DFT results

## quartz-type GeO$_{2}$
HSE06@PBE results
theoretical max. energy gap near E$_{F}$: 5.048 eV
theoretical energy separation between the highest filled and lowest empty states: 5.048 eV
lab value: band gap = 6.6 eV (hexagonal, quartz type)

## zinc-blende ScN [F-43m], O substituting for N, 1 in 16
DFT (PBE) results
theoretical max. energy gap near E$_{F}$: 2.272 eV
theoretical energy separation between the highest filled and lowest empty states: 0.000 eV
lab value: undoped ScN (Fm-3m): band gap = 0.9 eV